Relaxed structures from a DFT study of O on Si's site at the Frank partial of interstitial type in Si (Fd-3m)

They can include metastable forms and reference structures, such as a clean host or a free molecule. Learned potentials proposed many of the starting structures, and made any amorphous part.

The host after the guest has left (Si624), relaxed in r2SCAN:
624
Lattice="20.0514 -20.3168 -0.0005 20.2121 20.3168 -0.0013 0 0 15.3992" pbc="T T T"
Si 25.358 -12.4 0.01
Si 25.366 -10.059 0.04
Si 18.638 -9.766 0.013
Si 14.108 -9.166 0.005
Si 20.884 -9.023 0.027
Si 14.121 -6.774 0.037
Si 32.193 -3.856 0.002
Si 23.33 5.901 0.048
Si 25.564 6.78 0.042
Si 18.794 9.021 0.031
Si 25.577 9.175 0.003
Si 21.043 9.768 0.011
Si 14.32 12.418 0.031
Si 16.602 12.967 -0.001
Si 27.654 -9.538 0.076
Si 27.639 -7.165 0.079
Si 20.897 -6.674 0.057
Si 29.885 -6.523 0.138
Si 23.172 -5.994 0.068
Si 16.353 -5.903 0.054
Si 23.195 -3.62 0.091
Si 16.363 -3.523 0.097
Si 25.469 -2.915 0.109
Si 11.793 -2.81 0.112
Si 18.636 -2.745 0.095
Si 25.346 -0.484 0.09
Si 18.672 -0.371 0.142
Si 20.932 0.37 0.111
Si 21.032 2.743 0.095
Si 27.85 2.831 0.103
Si 14.166 2.899 0.15
Si 23.32 3.516 0.088
Si 16.453 3.607 0.117
Si 16.494 5.984 0.084
Si 9.78 6.565 0.118
Si 18.774 6.669 0.061
Si 12.041 7.152 0.106
Si 12.032 9.537 0.093
Si 14.315 10.071 0.056
Si 29.863 -4.106 0.209
Si 9.763 4.169 0.166
Si 14.175 0.477 0.26
Si 11.915 -0.292 0.415
Si 27.532 0.328 0.386
Si 8.306 -1.339 1.473
Si 6.018 -1.136 1.605
Si 31.303 1.356 1.591
Si 5.962 1.125 1.662
Si 33.606 1.161 1.69
Si 22.09 18.348 1.744
Si 19.762 -19.148 1.768
Si 6.381 -4.768 1.843
Si 8.5 -3.635 1.84
Si 35.785 -1.925 1.797
Si 33.659 -1.098 1.763
Si 3.853 1.955 1.751
Si 37.831 1.98 1.757
Si 22.124 16.006 1.841
Si 19.944 19.158 1.771
Si 24.123 -16.062 1.873
Si 17.566 -15.996 1.855
Si 19.759 -15.209 1.865
Si 26.444 -13.252 1.936
Si 13.082 -13.199 1.879
Si 19.75 -12.88 1.901
Si 15.264 -12.23 1.896
Si 21.983 -12.159 1.915
Si 15.265 -9.875 1.927
Si 21.991 -9.829 1.949
Si 10.804 -9.571 1.897
Si 17.491 -9.025 1.942
Si 10.848 -7.193 1.888
Si 33.299 -4.7 1.923
Si 35.6 -4.232 1.887
Si 31.197 3.674 1.856
Si 6.367 4.739 1.895
Si 33.319 4.794 1.855
Si 28.841 7.218 1.898
Si 22.193 9.026 1.937
Si 28.881 9.596 1.894
Si 24.419 9.888 1.922
Si 17.697 12.158 1.922
Si 24.425 12.245 1.888
Si 19.932 12.884 1.899
Si 26.608 13.224 1.868
Si 19.928 15.215 1.863
Si 28.736 -10.44 2.013
Si 24.264 -9.213 1.966
Si 30.979 -7.475 2.035
Si 24.266 -6.861 1.989
Si 17.5 -6.664 1.975
Si 26.548 -6.282 1.997
Si 12.969 -6.029 1.967
Si 19.758 -5.898 1.986
Si 26.535 -3.91 2.018
Si 12.959 -3.592 2.027
Si 19.779 -3.535 2.015
Si 22.057 -2.816 2.021
Si 15.219 -2.735 2.034
Si 22.031 -0.436 2.038
Si 24.264 0.303 2.007
Si 24.477 2.708 2.016
Si 17.596 2.8 2.044
Si 19.887 3.526 2.02
Si 26.753 3.589 2.05
Si 19.917 5.891 1.988
Si 26.723 6.036 1.975
Si 13.107 6.215 2.034
Si 22.181 6.663 1.969
Si 15.386 6.834 2.007
Si 8.695 7.499 2.028
Si 15.403 9.199 1.979
Si 17.68 9.822 1.954
Si 10.946 10.458 2.02
Si 13.23 13.285 1.957
Si 17.569 0.422 2.094
Si 10.794 3.161 2.126
Si 13.072 3.806 2.067
Si 28.734 -3.088 2.171
Si 15.302 -0.338 2.158
Si 10.878 0.723 2.416
Si 27.779 -0.74 2.549
Si 8.831 -0.068 3.335
Si 5.037 -1.926 3.551
Si 7.159 1.596 3.583
Si 34.675 1.953 3.599
Si 20.769 -18.344 3.699
Si 32.462 -1.522 3.714
Si 2.883 -1.159 3.659
Si 36.843 -1.136 3.695
Si 25.568 -0.723 3.685
Si 30.976 0.348 3.655
Si 2.854 1.154 3.675
Si 36.826 1.179 3.669
Si 18.928 18.356 3.697
Si 20.836 -16.002 3.786
Si 23.052 -15.265 3.801
Si 16.474 -15.227 3.786
Si 23.079 -12.952 3.839
Si 16.43 -12.907 3.819
Si 18.64 -12.109 3.83
Si 11.958 -10.214 3.824
Si 9.701 -6.539 3.804
Si 5.177 -4.216 3.759
Si 9.722 -4.15 3.787
Si 32.203 -3.829 3.845
Si 7.448 3.882 3.817
Si 34.517 4.242 3.778
Si 30.045 4.254 3.819
Si 30.013 6.615 3.82
Si 32.146 7.746 3.813
Si 25.578 9.18 3.85
Si 27.737 10.253 3.82
Si 21.045 12.11 3.826
Si 27.778 12.616 3.797
Si 23.257 12.92 3.809
Si 16.604 12.965 3.843
Si 23.221 15.241 3.771
Si 16.63 15.279 3.807
Si 18.849 16.014 3.784
Si 25.358 -12.396 3.862
Si 25.367 -10.054 3.893
Si 18.633 -9.772 3.865
Si 27.652 -9.524 3.935
Si 14.118 -9.156 3.857
Si 20.877 -9.038 3.879
Si 27.638 -7.146 3.941
Si 14.128 -6.766 3.889
Si 20.884 -6.696 3.908
Si 23.154 -6.036 3.919
Si 16.361 -5.897 3.907
Si 23.155 -3.682 3.947
Si 25.423 -3.065 3.936
Si 21.048 2.743 3.943
Si 23.332 3.516 3.926
Si 23.336 5.901 3.893
Si 16.494 5.985 3.934
Si 18.774 6.67 3.911
Si 25.566 6.788 3.887
Si 18.794 9.022 3.88
Si 12.031 9.537 3.942
Si 21.044 9.768 3.86
Si 14.314 10.069 3.902
Si 14.322 12.415 3.873
Si 29.891 -6.529 3.965
Si 29.884 -4.118 4.009
Si 16.373 -3.517 3.951
Si 11.793 -2.81 3.963
Si 18.65 -2.741 3.952
Si 18.711 -0.369 4.013
Si 20.991 0.369 3.992
Si 14.166 2.899 4
Si 28.049 2.912 3.976
Si 16.453 3.608 3.968
Si 9.76 4.169 4.016
Si 9.777 6.565 3.969
Si 12.039 7.153 3.955
Si 14.174 0.477 4.111
Si 28.76 0.53 4.22
Si 11.914 -0.292 4.266
Si 8.301 -1.339 5.323
Si 6.013 -1.136 5.454
Si 5.958 1.125 5.513
Si 31.693 1.512 5.539
Si 19.756 -19.145 5.62
Si 35.868 -1.949 5.627
Si 33.773 -1.095 5.585
Si 33.912 1.166 5.597
Si 3.849 1.955 5.601
Si 37.824 1.984 5.615
Si 22.087 18.35 5.594
Si 19.94 19.159 5.62
Si 24.122 -16.062 5.724
Si 17.569 -15.991 5.708
Si 19.763 -15.203 5.717
Si 13.109 -13.167 5.741
Si 10.808 -9.566 5.749
Si 10.85 -7.19 5.74
Si 6.379 -4.767 5.693
Si 35.614 -4.244 5.733
Si 8.498 -3.635 5.689
Si 31.251 3.762 5.748
Si 6.365 4.74 5.745
Si 33.362 4.836 5.728
Si 28.884 9.607 5.749
Si 24.425 12.246 5.737
Si 19.932 12.884 5.747
Si 26.607 13.225 5.718
Si 19.929 15.215 5.711
Si 22.124 16.008 5.69
Si 26.444 -13.252 5.787
Si 19.757 -12.872 5.752
Si 15.286 -12.21 5.753
Si 21.992 -12.146 5.768
Si 15.278 -9.858 5.781
Si 22.007 -9.812 5.802
Si 24.284 -9.185 5.821
Si 17.503 -9.011 5.795
Si 24.3 -6.823 5.846
Si 17.514 -6.65 5.829
Si 12.971 -6.028 5.818
Si 19.776 -5.881 5.839
Si 33.307 -4.709 5.76
Si 22.265 -0.424 5.843
Si 24.632 0.291 5.77
Si 24.545 2.71 5.813
Si 19.919 5.891 5.835
Si 26.735 6.054 5.811
Si 22.184 6.661 5.814
Si 28.847 7.233 5.752
Si 22.194 9.026 5.786
Si 15.403 9.2 5.827
Si 17.679 9.823 5.802
Si 24.42 9.888 5.771
Si 17.696 12.16 5.77
Si 13.236 13.279 5.797
Si 28.737 -10.438 5.865
Si 30.983 -7.47 5.877
Si 26.584 -6.199 5.868
Si 26.617 -3.79 5.884
Si 12.96 -3.592 5.877
Si 19.807 -3.515 5.872
Si 22.099 -2.799 5.874
Si 15.22 -2.734 5.884
Si 17.573 0.422 5.941
Si 17.601 2.8 5.891
Si 19.894 3.526 5.864
Si 26.784 3.618 5.863
Si 13.07 3.807 5.916
Si 13.106 6.216 5.883
Si 15.385 6.835 5.855
Si 8.695 7.5 5.879
Si 10.947 10.462 5.868
Si 28.9 -3.11 5.976
Si 15.304 -0.338 6.008
Si 10.793 3.161 5.975
Si 28.949 -0.66 6.301
Si 10.874 0.722 6.265
Si 8.827 -0.068 7.184
Si 30.964 0.128 7.263
Si 5.034 -1.926 7.402
Si 7.155 1.596 7.433
Si 32.591 -1.563 7.513
Si 2.879 -1.159 7.511
Si 2.849 1.154 7.527
Si 34.786 1.97 7.542
Si 20.764 -18.343 7.554
Si 20.837 -16.001 7.638
Si 16.494 -15.212 7.645
Si 5.175 -4.215 7.609
Si 9.72 -4.148 7.637
Si 36.861 -1.142 7.556
Si 36.908 1.171 7.577
Si 34.544 4.256 7.647
Si 27.777 12.619 7.649
Si 23.218 15.242 7.621
Si 18.855 16.01 7.635
Si 18.942 18.351 7.557
Si 23.053 -15.264 7.652
Si 23.082 -12.95 7.69
Si 16.447 -12.893 7.675
Si 25.361 -12.392 7.712
Si 18.656 -12.091 7.684
Si 11.953 -10.222 7.677
Si 25.372 -10.049 7.744
Si 18.652 -9.752 7.716
Si 14.115 -9.158 7.708
Si 20.899 -9.006 7.729
Si 14.128 -6.767 7.74
Si 9.7 -6.538 7.654
Si 32.24 -3.848 7.689
Si 23.358 3.495 7.745
Si 7.448 3.882 7.666
Si 29.985 4.202 7.675
Si 23.346 5.888 7.728
Si 29.989 6.584 7.674
Si 25.57 6.786 7.73
Si 32.13 7.734 7.665
Si 18.794 9.023 7.728
Si 25.578 9.18 7.698
Si 21.043 9.769 7.706
Si 27.735 10.256 7.672
Si 21.044 12.111 7.675
Si 14.324 12.413 7.721
Si 23.256 12.921 7.658
Si 16.606 12.962 7.695
Si 16.635 15.275 7.661
Si 27.656 -9.516 7.785
Si 27.65 -7.133 7.793
Si 20.92 -6.656 7.76
Si 29.91 -6.535 7.821
Si 23.199 -5.97 7.773
Si 16.363 -5.895 7.757
Si 23.247 -3.594 7.799
Si 16.377 -3.514 7.799
Si 25.537 -2.886 7.818
Si 11.791 -2.809 7.811
Si 18.657 -2.737 7.797
Si 18.758 -0.366 7.828
Si 21.068 0.365 7.781
Si 21.068 2.739 7.776
Si 27.923 2.846 7.818
Si 14.166 2.9 7.848
Si 16.453 3.609 7.812
Si 16.493 5.986 7.781
Si 9.777 6.565 7.818
Si 18.774 6.671 7.756
Si 12.039 7.154 7.804
Si 12.031 9.539 7.79
Si 14.315 10.068 7.751
Si 29.924 -4.133 7.871
Si 25.583 -0.465 7.857
Si 9.76 4.169 7.866
Si 14.17 0.478 7.955
Si 11.911 -0.292 8.113
Si 27.83 0.33 8.112
Si 8.298 -1.339 9.173
Si 6.01 -1.136 9.306
Si 31.43 1.369 9.257
Si 33.772 -1.103 9.444
Si 5.955 1.125 9.364
Si 33.714 1.157 9.382
Si 19.792 -19.15 9.498
Si 6.378 -4.766 9.543
Si 8.497 -3.634 9.539
Si 35.871 -1.945 9.487
Si 3.845 1.954 9.454
Si 37.871 1.986 9.509
Si 22.125 16.005 9.544
Si 22.093 18.346 9.451
Si 19.948 19.156 9.481
Si 24.123 -16.063 9.574
Si 17.579 -15.989 9.565
Si 19.77 -15.199 9.571
Si 26.445 -13.252 9.636
Si 13.088 -13.196 9.587
Si 19.763 -12.868 9.605
Si 15.271 -12.224 9.601
Si 21.995 -12.142 9.618
Si 15.272 -9.869 9.629
Si 10.804 -9.568 9.599
Si 17.5 -9.015 9.643
Si 10.849 -7.19 9.589
Si 33.319 -4.719 9.614
Si 35.618 -4.242 9.586
Si 31.207 3.668 9.572
Si 6.366 4.74 9.595
Si 33.324 4.797 9.571
Si 28.837 7.227 9.604
Si 22.194 9.022 9.629
Si 28.881 9.603 9.599
Si 24.418 9.889 9.618
Si 17.696 12.158 9.623
Si 24.423 12.246 9.586
Si 19.933 12.882 9.599
Si 26.605 13.226 9.568
Si 13.243 13.271 9.65
Si 19.928 15.214 9.566
Si 28.738 -10.436 9.714
Si 22.011 -9.807 9.651
Si 24.286 -9.18 9.67
Si 30.99 -7.476 9.734
Si 24.304 -6.817 9.696
Si 17.513 -6.654 9.676
Si 26.584 -6.197 9.719
Si 12.97 -6.028 9.667
Si 19.775 -5.881 9.687
Si 26.621 -3.789 9.744
Si 12.96 -3.591 9.725
Si 19.808 -3.517 9.717
Si 22.097 -2.788 9.721
Si 15.22 -2.733 9.729
Si 22.143 -0.411 9.749
Si 24.482 2.746 9.703
Si 17.603 2.8 9.732
Si 19.896 3.523 9.699
Si 26.738 3.616 9.725
Si 19.92 5.889 9.678
Si 26.721 6.053 9.666
Si 13.106 6.218 9.732
Si 22.185 6.655 9.652
Si 15.387 6.835 9.705
Si 8.696 7.501 9.728
Si 15.403 9.2 9.678
Si 17.68 9.822 9.653
Si 10.949 10.459 9.721
Si 28.895 -3.13 9.835
Si 15.312 -0.337 9.839
Si 24.414 0.349 9.754
Si 17.585 0.422 9.76
Si 10.794 3.16 9.823
Si 13.072 3.808 9.764
Si 28.827 -0.69 10.145
Si 10.875 0.722 10.112
Si 8.83 -0.068 11.032
Si 30.868 0.086 11.104
Si 5.035 -1.927 11.257
Si 32.541 -1.576 11.344
Si 7.16 1.596 11.28
Si 34.658 1.944 11.334
Si 20.784 -18.344 11.425
Si 2.88 -1.161 11.369
Si 36.851 -1.141 11.416
Si 2.865 1.152 11.39
Si 36.815 1.172 11.397
Si 18.934 18.354 11.414
Si 20.843 -16.001 11.49
Si 23.057 -15.262 11.502
Si 16.475 -15.225 11.491
Si 16.434 -12.904 11.522
Si 23.083 -12.949 11.54
Si 18.646 -12.098 11.531
Si 11.95 -10.229 11.524
Si 9.699 -6.538 11.503
Si 5.176 -4.216 11.461
Si 9.721 -4.148 11.485
Si 32.235 -3.863 11.54
Si 7.45 3.882 11.515
Si 29.969 4.17 11.51
Si 34.518 4.237 11.489
Si 29.987 6.562 11.515
Si 32.122 7.724 11.511
Si 25.573 9.184 11.548
Si 27.732 10.256 11.521
Si 21.045 12.106 11.526
Si 27.776 12.618 11.498
Si 23.257 12.917 11.51
Si 16.605 12.964 11.548
Si 23.22 15.239 11.473
Si 16.629 15.277 11.518
Si 18.849 16.011 11.489
Si 25.362 -12.392 11.562
Si 25.371 -10.049 11.592
Si 18.645 -9.759 11.565
Si 27.655 -9.517 11.633
Si 14.11 -9.163 11.555
Si 20.893 -9.012 11.578
Si 27.646 -7.135 11.643
Si 14.124 -6.772 11.587
Si 20.912 -6.661 11.608
Si 23.191 -5.974 11.621
Si 16.358 -5.899 11.603
Si 23.228 -3.599 11.647
Si 16.369 -3.519 11.646
Si 18.645 -2.74 11.642
Si 21.031 2.749 11.635
Si 23.308 3.532 11.616
Si 23.324 5.911 11.588
Si 16.496 5.985 11.63
Si 18.777 6.667 11.605
Si 25.556 6.793 11.581
Si 18.795 9.02 11.579
Si 12.031 9.54 11.645
Si 21.046 9.763 11.556
Si 14.316 10.067 11.604
Si 14.324 12.412 11.577
Si 29.906 -6.54 11.676
Si 29.919 -4.141 11.731
Si 25.512 -2.889 11.667
Si 11.792 -2.809 11.659
Si 25.508 -0.466 11.727
Si 18.69 -0.367 11.686
Si 20.956 0.376 11.652
Si 27.893 2.831 11.668
Si 14.169 2.899 11.695
Si 16.457 3.607 11.66
Si 9.762 4.167 11.714
Si 9.78 6.562 11.666
Si 12.04 7.154 11.656
Si 14.177 0.477 11.796
Si 11.917 -0.292 11.956
Si 27.76 0.314 11.991
Si 8.307 -1.338 13.022
Si 31.362 1.342 13.118
Si 6.019 -1.136 13.155
Si 5.972 1.125 13.217
Si 33.656 1.152 13.229
Si 19.744 -19.148 13.334
Si 35.83 -1.939 13.335
Si 33.718 -1.108 13.288
Si 3.866 1.955 13.307
Si 37.806 1.978 13.335
Si 22.083 18.348 13.305
Si 19.934 19.157 13.338
Si 24.126 -16.061 13.423
Si 17.569 -15.996 13.409
Si 19.762 -15.205 13.417
Si 13.078 -13.206 13.433
Si 15.261 -12.232 13.448
Si 10.801 -9.572 13.445
Si 10.847 -7.194 13.437
Si 6.381 -4.767 13.394
Si 35.602 -4.239 13.442
Si 8.5 -3.634 13.389
Si 31.184 3.65 13.417
Si 6.369 4.739 13.444
Si 33.306 4.785 13.416
Si 28.833 7.216 13.444
Si 28.88 9.595 13.443
Si 24.425 12.243 13.439
Si 19.933 12.882 13.449
Si 26.606 13.225 13.419
Si 19.928 15.214 13.415
Si 22.123 16.006 13.393
Si 26.446 -13.253 13.484
Si 19.755 -12.875 13.452
Si 21.989 -12.149 13.466
Si 15.265 -9.876 13.477
Si 22.004 -9.814 13.5
Si 24.279 -9.189 13.517
Si 17.492 -9.022 13.491
Si 24.292 -6.828 13.543
Si 17.503 -6.662 13.524
Si 12.967 -6.031 13.515
Si 19.762 -5.89 13.534
Si 33.299 -4.717 13.477
Si 24.446 2.745 13.547
Si 19.915 5.892 13.535
Si 26.709 6.053 13.511
Si 22.179 6.662 13.518
Si 22.192 9.025 13.487
Si 15.404 9.2 13.53
Si 17.681 9.821 13.504
Si 24.419 9.885 13.473
Si 17.696 12.158 13.475
Si 13.235 13.273 13.504
Si 28.739 -10.446 13.558
Si 30.981 -7.468 13.595
Si 26.57 -6.209 13.565
Si 26.593 -3.801 13.59
Si 12.957 -3.594 13.574
Si 19.786 -3.527 13.564
Si 22.067 -2.798 13.566
Si 15.215 -2.735 13.578
Si 22.055 -0.421 13.581
Si 24.292 0.35 13.563
Si 17.551 0.423 13.625
Si 17.593 2.8 13.589
Si 19.884 3.528 13.565
Si 26.705 3.618 13.565
Si 13.074 3.806 13.614
Si 13.108 6.215 13.582
Si 15.388 6.834 13.556
Si 8.698 7.495 13.574
Si 10.946 10.462 13.575
Si 28.862 -3.135 13.688
Si 15.291 -0.339 13.697
Si 10.796 3.16 13.673
Si 28.752 -0.705 14.046
Si 10.883 0.722 13.962
Si 8.838 -0.07 14.884
Si 30.795 0.074 14.991
Si 5.041 -1.927 15.102
Si 7.169 1.596 15.135
Si 20.773 -18.344 15.249
Si 32.498 -1.57 15.204
Si 2.888 -1.159 15.212
Si 2.857 1.153 15.225
Si 36.784 1.171 15.247
Si 34.619 1.934 15.186
Si 20.838 -16.003 15.336
Si 16.472 -15.229 15.335
Si 5.177 -4.216 15.309
Si 9.722 -4.15 15.336
Si 36.811 -1.142 15.269
Si 34.516 4.232 15.328
Si 27.778 12.615 15.347
Si 23.221 15.241 15.321
Si 18.847 16.013 15.337
Si 18.905 18.357 15.265
Si 23.053 -15.266 15.35
Si 23.079 -12.954 15.387
Si 16.429 -12.909 15.368
Si 18.641 -12.105 15.379
Si 11.947 -10.231 15.372
Si 9.7 -6.539 15.353
Si 7.452 3.883 15.366
Si 29.953 4.166 15.355
Si 29.98 6.559 15.361
Si 32.116 7.722 15.358
Si 27.734 10.251 15.369
Si 21.045 12.109 15.376
Si 23.257 12.919 15.359
Si 16.627 15.282 15.366
